Computed values

Compound & Case & Method & Remark & ΔE for filling V_O with ½F2 (q = 0 → +1, E_F = E_CBM, negative if favorable) [eV] & ΔE for filling V_O with ½F2 (q = +2 → +1, E_F = E_CBM, negative if favorable) [eV] \\
\hline
F_O defect in amorphous InGaZnO4 with a low mass density of 4.75 g cm⁻³ & first shell of the O site before the defect is introduced: Zn at 2.06 Å, In at 2.07 and 2.09 Å & DD-PBE0 & a learned potential made the glass; not checked against measurements; one site in one model & -2.75 & -5.14 \\